Computed values

DFT (LDA) gives Co at the Σ3 (112)[1-10] symmetric tilt grain boundary in fcc Rh (substituting for Rh, 5.65 solute atoms per nm²) a magnetic moment of the Co solute of 1.38 μB.